Calculated properties

* Ag$_6$MoF$_{12}$ (#148): r²SCAN elastic constant (C11) 54.6 GPa, elastic constant (C12) 45.5 GPa, elastic constant (C13) 31.7 GPa, elastic constant (C33) 48.0 GPa, elastic constant (C44) 2.8 GPa, elastic constant (C14) -0.4 GPa